Simulation summary

NaCa2LaTi4O12 in P-42m
functional: rev-vdW-DF2
CBM effective mass: 0.67 m_0

LiCuBr2, free-standing 2D crystal, +0.5% uniaxial strain in its plane, at right angles to a shortest lattice vector
functional: LDA
calculated bandgap energy: 2.47 eV

21R-SiC, +3.6% biaxial strain in the (0001) plane
functional: PBE
a: 3.207 Å
c lattice constant: 52.81 Å
calculated density: 2.974 g/cc
average distance from each atom to its closest neighbor: 1.904 Å
minimum first-shell distance around Si: 1.902 Å
largest Si–ligand distance in the first coordination shell: 1.951 Å
experiment: unstrained SiC (21R, R3m): a = 3.073, c = 52.78 Å (300 K); unstrained SiC (phase not stated): density = 3.22 g/cm³ (whisker)

TiVCN in R3m, on the lattice of TiNbCN
functional: PW91
average DOS within approximately ±0.2 eV of the Fermi level: 0.517 states/eV per atom
avg. Fermi velocity vF: 3.573 10⁵ m/s

ZnSnN2 in R3m
functional: PBE
lowest optical phonon frequency at Γ (imaginary shown as negative): 93.03 cm^-1

CoNiCuAl in I-4m2, tetragonal
functional: LAK
average DOS within approximately ±0.2 eV of the Fermi level: 0.625 states/eV per atom
avg. Fermi velocity vF: 4.940 10⁵ m/s
spin polarization ratio near the Fermi energy: -49.16 %
maximum site-projected spin moment: 1.724 μB

perovskite SrVO3
functional: PBE
remark: doubtful: the k-mesh, or the interpolation on it, may be too coarse
spin polarization ratio near the Fermi energy: 15.05 %
maximum site-projected spin moment: 0.260 μB

Ga4TeSe3 in P3m1, trigonal, +0.75% uniaxial strain along [11-20]
functional: rVV10
remark: without LO-TO splitting
ω_max(Γ): 279 cm^-1

PbSe, free-standing 2D crystal, +1% uniaxial strain in its plane, at right angles to a shortest lattice vector
functional: LDA
CBM effective mass: 0.11 m_0

HfZrN2 in P4/mmm, -0.5% uniaxial strain along [110]
functional: PBE
calculated bandgap energy: 0.00 eV

W4SeS7 in R3m, -0.5% biaxial strain in the (0001) plane
functional: PBE+D3(BJ)
strain along the (0001) plane normal: 0.260 %

In3GaO6 in R3, rhombohedral, +3.38% shear strain between [0001] and [11-20]
functional: TPSS
calculated lowest direct bandgap: 1.324 eV

FeSi in P6/mmm, hexagonal
functional: PBEsol
remark: doubtful: it includes the strain energy of another functional's geometry
total-energy difference E − E_P213: 242.0 meV per atom

AsSbSTe2 in R3m, rhombohedral, at 2 GPa
functional: HSE06@PBE
remark: doubtful: the step to a band edge, which was taken from another method's bands, may not hold here
calculated lowest direct bandgap: 0.251 eV

Ti2CoNi3Si6 in Amm2, +1% uniaxial strain along [001]
functional: PBEsol
average DOS within approximately ±0.4 eV of the Fermi level: 0.331 states/eV per atom
E_strain: 0.385 meV per atom
σ_uniaxial (tensile > 0): 1.072 GPa

AsTaO4 in Cmmm, started as Cmmm
functional: PBE0
calculated bandgap energy: 2.75 eV